First-principles data

## SiO$_{2}$(101) (α-cristobalite, 4.9 single silanols/nm²), band of the O-H stretch of OH bonded to Si (one mode per cell) at the reacting site after the step O-HfBr3* + NH3 → O-HfBr2(NH2)* + HBr (earlier: HfBr4 binds at O-H and loses Br as HBr), slab model with a cell area of 1.6 nm²
rev-vdW-DF2 results
remark: such values missed their lab check in r2SCAN+rVV10; the product may have lower forms
harmonic wavenumber: 3698 cm-1